Computed values

At the HISS level, substitutional N on an O site with added F near the amorphous HfO2/amorphous In2O3 interface (depth in a-In2O3 = 0.6 Å, relative to interface 1) (remark: one site in one model; includes a wider rearrangement of the stack; an unsure charge correction; the defect moves or rebonds away from this site; its depth differs with its charge; not checked against measurements) shows a F binding energy with EF at the valence band edge of a-In2O3 (free-atom reference, positive = bound) of 1.78 eV and an energy required to remove the F atom to a free atom, with the Fermi level at midgap of amorphous In2O3 of 3.26 eV.
According to optB88-vdW on rev-vdW-DF2 geometries, an ordered monolayer of the phosphonic acid C6H2F5O3P (R-PO(OH)2 → RPO3H* + H*, R = pentafluorophenyl, H* on a surface anion) on clean monoclinic HfO2(-111) (2.29 × 10¹⁴ molecules/cm², 1 per cell) (remark: not checked against measurements; protons moved, so the layer isn't quite the equation's product) has an energy of reaction per attached molecule starting from the unfunctionalised substrate and the gas (negative if downhill) of -4.15 eV.
According to LC-ωPBE-D3(BJ)/SMD//B3LYP-D4 with no outer waters, the aqueous conversion of [Cu(C3H4N2)2(OH)(H2O)2]⁺ (square pyramidal, doublet, ligand bound by 2 ring N, protonated at ring N ×2) to [Cu(C3H4N2)2(OH)(H2O)]⁺ (square planar, doublet, ligand bound by 2 ring N, protonated at ring N ×2) (balanced by liquid water; ligand, in any protonation state: pyrazole) (remark: not checked against measurements) has a standard-state Gibbs free energy change (25 °C) of -0.2 kJ mol⁻¹.
At the HSE06 level, a C vacancy near the interface of SiO2 on the polar faces of 4H-SiC (model 3) (0.7 Å into the 4H-SiC from interface 2, the C face, (000-1), of 4H-SiC against SiO2, at a site bonded to 4 Si) (remark: one site in one model; one charge is only metastable; the defect moves or rebonds away from this site; includes a wider rearrangement of the stack; this method missed its lab check) shows a 0/-1 CTL referenced to the VBM of amorphous SiO2 of 7.97 eV, a separation between the amorphous SiO2 conduction-band edge and the 0/-1 trap level, EC − Et of -0.50 eV, a (0/-2) charge transition level above the VBM of 4H-SiC of 4.18 eV, a thermodynamic charge-transition level ε(0/-2) below the conduction-band minimum of 4H-SiC of -1.04 eV, a 0/-2 CTL referenced to the VBM of amorphous SiO2 of 6.82 eV and a separation between the amorphous SiO2 conduction-band edge and the 0/-2 trap level, EC − Et of 0.65 eV.
According to LAK on r²SCAN geometries, an O atom (bonded to 1 In and 2 Ga at 1.85 to 2.07 Å) in amorphous In-Ga-O with In:Ga = 1:1 (defect-free quenched configuration #6) (remark: such values missed their lab check; a learned potential made the glass) has a nuclear quadrupole coupling constant C_Q of ¹⁷O of 4.43 MHz.
According to r²SCAN+rVV10, a gain peak (mostly the symmetric C-H stretch of CH2 bonded to C and Ru) in the infrared difference spectrum (after less before, reacting groups only, field normal to the surface, 20 cm-1 line width) of the step Ru(dmbd)(CO)3 → Ru(dmbd)(CO)2* + CO* (dmbd = 2,3-dimethylbutadiene) on pristine W(110) slab (in-plane cell area of 1.1 nm²) (remark: such values missed their lab check in r2SCAN+rVV10; the product may have lower forms) has a ν̃_harm of 3118 cm^-1.
According to r²SCAN+rVV10, Ti substituting for Si at the coincidence interface of Si-terminated CoSi2(111) with two sheets of graphene (substituting for Si 4.6 Å from the interface plane, one solute atom per 1.10 nm², matched at 3:7 surface cells, rotated by 10.9°, graphene strained by 0.1% and 0.1%) (remark: not checked against measurements; an idealized interface, with no sites tried inside the graphene) has a segregation energy from substitutional solution in the CoSi2 bulk (negative when the solute is bound) of -0.21 eV.
At the r²SCAN level, Ti substituting for Cu at the coincidence interface of Al-terminated θ-CuAl2(001) with Ti(0001) (on the Cu site 2.1 Å from the interface, 1 solute atom per 1.08 nm², 3:15 surface cell match, 15° rotation, Ti strained by 0.1% and -3.6%) (remark: not checked against measurements; an idealized interface, with no sites tried inside the Ti; the partner has distorted; the host has moments that may be an artifact; the interface was relaxed in a higher electronic state) shows a segregation energy from substitutional solution in the CuAl2 bulk (negative when the solute is bound) of -0.66 eV.
At the PBE0-D3(BJ)//ωB97X-D3(BJ) level, the gas-phase dissociation CoEt(CO)4 → Co(CO)4 + C2H5 (remark: not checked against measurements; the double hybrid and the other functionals disagree) shows an energy required to break the bond at T = 0 K of 1.41 eV.
At the harmonic transition-state theory on optB88-vdW//rev-vdW-DF2 level, the reaction Ni(tmeda)Cl2* + H* → Ni(tmeda)Cl* + HCl* on Al/Ni-terminated NiAl(110) precovered with 11.0 H per nm² (1.64 nm² cell, tmeda: tetramethylethylenediamine) (remark: the same calculation in rev-vdW-DF2 missed its lab check on clean surfaces' barriers; may be too fast, as any rise to the separated fragments isn't counted) shows a log10 k_fwd (s⁻¹ per site, unit coverages) at 200 °C of -0.5, a log10 k_fwd (s⁻¹ per site, unit coverages) at 300 °C of 1.9 and a log10 k_fwd (s⁻¹ per site, unit coverages) at 400 °C of 3.6.
At the r²SCAN level, an Ir atom dissolved interstitially in amorphous Na2Si2O5 (charge: +2, configurational average over supercells) (remark: a learned potential made the glass) shows a Bader charge on the iridium (Ir) atom at the migration transition state of 0.92 e, a net spin moment at the migration saddle point of 1 μ_B, a d_min(Ir–X), X = any atom, migration saddle point of 1.94 angstrom and a strain energy of the amorphous host at the migration saddle point of 5.11 eV.
According to ωB97M-V/C-PCM//B3LYP-D4, the breaking of the Sn-O bond by H3PO4(aq) in tin silicate modeled as the cluster SnF3-OSi(OH)3 (microsolvated by 3 extra waters, 1 mol/L etchant, metal binds the entering ligand first) (remark: this method missed its lab check; the metal has fewer neighbors than in many solids, so may react far more easily than its film; the metal may hold too few waters; ωB97M-V's barriers on metals are below measured ones; forms with a further bridge, which can be much lower, were left out) has a free energy of activation ΔG_act (25 °C, max. rise from reactants or any prior minimum) of 59.3 kJ mol⁻¹ and a base-10 logarithm of the per-bond Eyring rate in s⁻¹ at 25 °C and an etchant concentration of 1 mol L⁻¹ of 2.4.
According to CCSD(T)//ωB97X-D3(BJ), the gas-phase DI channel e⁻ + TaCl5(PH3) → 2e⁻ + TaCl4(PH3)⁺ + Cl (remark: not checked against measurements) has a thermochemical threshold at 0 K of 10.46 eV.
According to r²SCAN, single-layer CuSbP2S6 with the CuInP2S6 structure (fixed-lattice homogeneous switching) (remark: not checked against measurements) has a switching energy barrier of 207.67 meV per 10-atom cell.
According to r²SCAN, one impact of a neutral 25 eV Ar atom on SiO2 in the α-cristobalite phase with 4.9 F atoms per nm² on its (101) facet (θi = 0°, b = 0.67 Å from F at +0.9 Å and 1.21 Å from Si at −0.6 Å relative to the top, T_slab = 0 K) (remark: not checked against measurements; one trajectory, not a mean) has an E_final − E_initial (relaxed slab + outgoing species at rest vs. untouched slab + free projectile) of 3.29 eV.
According to r²SCAN+rVV10, Sb2Te3 (space group R-3m, No. 166) (tetradymite structure, shear strain on (0001) toward [2-1-10] with the other five stress components relaxed) (remark: on a k-mesh that may miss the band edges) has a calculated energy gap Eg at a shearing strain of 5.2% of 0.32 eV, a calculated energy gap Eg at a shearing strain of 5.7% of 0.31 eV, a calculated energy gap Eg at a shearing strain of 6.1% of 0.32 eV and a calculated energy gap Eg at a shearing strain of 7% of 0.35 eV.
At the PBEsol on HSE06 geometries level, Se on C's site in 4H-SiC (space group P63mc) (4H polytype, charge +1, spin 1/2, on the hexagonal site of C, about Cs symmetry, nucleus: C with 4 Si at 1.85 to 1.89 Å, 4.4 Å from the atom with the most spin, mean of 3 alike) shows a ¹³C isotropic hyperfine parameter a_iso of 20.6 MHz, a dipolar part of the ¹³C hyperfine interaction, (A∥ − A_iso)/2 of 0.82 MHz and a net spin within the atom's Voronoi cell of 0.010 electrons.
According to HSE06, a vacancy on the Ti sublattice (V_Ti) in anatase (TiO2) (spin state with total moment 2 μB for defect charge 0 and 1 μB for defect charge -1, metastable form of the defect at charge -1) (remark: one charge is never the lowest (negative U); the host also self-traps holes; such energies were too low in their lab check) has a vertical photoluminescence energy for hole capture at charge -1 of 0.57 eV.
According to HSE06 on r²SCAN geometries, an In atom (bonded to 6 O; 3.59 Å from the defect) at an O vacancy holding two H (charge 0; as two H on metals; the missing O was bonded to 2 In and 1 Ga; nearest metals In at 1.8 Å, In at 2.1 Å, Ga at 2.9 Å, In at 3.2 Å and In at 3.5 Å) in a-In–Ga–Zn–O with cation ratio In:Ga:Zn = 10:1:1 (remark: such values missed their lab check, which had only other elements; a learned potential made the glass) has a ¹¹⁵In nuclear quadrupole coupling constant (C_Q) of 159 MHz.
At the r²SCAN level, a defect pair of a B atom occupying a Ga lattice site and Be in an interstitial position (B_Ga–Be_i) in hexagonal GaN (charge +2, Cs symmetry, local vibrational mode: the 6th highest of 13, mostly of atoms other than the defect's B and Be, in a phonon gap) shows a modal KE fraction (N neighbour, 1.46 Å from defect B) of 0.26, a modal KE fraction (N neighbour, 1.64 Å from defect Be) of 0.25, a modal KE fraction (N neighbour, 1.80 Å from defect Be) of 0.13, a modal KE fraction (N neighbour, 1.56 Å from defect B) of 0.06, a modal KE fraction (N neighbour, 1.55 Å from defect B) of 0.04 and a fraction of the mode's kinetic energy on a Ga atom 2.29 Å from the defect's Be atom of 0.03.
According to r²SCAN, an H atom (of a hydroxyl; nearest O at 1.041 and 1.43 Å; its O has Zn at 2.09 Å (which has 4 O), In at 2.13 Å (5 O), Zn at 2.22 Å (5 O)) at interstitial H (charge -1; as a hydroxyl; nearest metals Zn at 2.4 Å, Ga at 2.5 Å, In at 2.6 Å, Zn at 2.7 Å and Zn at 2.7 Å) in amorphous In-Ga-Zn oxide (In:Ga:Zn = 1:4:1) (remark: such values missed their lab check, which had only other elements; a learned potential made the glass; it may ionize in a larger cell; metals trap two of the electrons, and in HSE06 such forms are almost never as stable as charge +1) has a ²H QCC (C_Q) of 0.117 MHz and a quadrupolar asymmetry parameter ηQ of 0.08.
According to LDA, a MoSSe/MoSSe bilayer whose lower layer has its S side up and upper layer its S side down (Se-Mo-S then S-Mo-Se from the bottom), sliding from AbA BcB to AbA CaC (compressive normal stress of 1 GPa across the layers, letters run bottom to top, capital letters denote anions) (remark: the same calculation in r2SCAN+rVV10 missed its lab check) has a shear DW width (FK model) of 2.92 nm.
At the RPBE//rev-vdW-DF2 level, N2O(ads) → NO(ads) + N(ads) on the Pt(111) surface (remark: an earlier saddle may be higher; the reactant is unbound in this method, so this means little) shows a barrier height from the adsorbed reactant to the transition state of 0.62 eV.
At the HSE06+D3(BJ) level, an S vacancy with added NH near the interface of amorphous SiO2 on monolayer MoS2 (1.5 Å into the monolayer MoS2 from interface 1) (remark: one site in one model; not checked against measurements) shows a passivation reaction energy (negative if exothermic) exchanging atoms with N2 molecules and H2 molecules (Fermi level at mid-gap of monolayer MoS2) of -3.06 eV and a passivation reaction energy (negative if exothermic) from NH3, releasing H2 (Fermi level at mid-gap of monolayer MoS2) of -1.94 eV.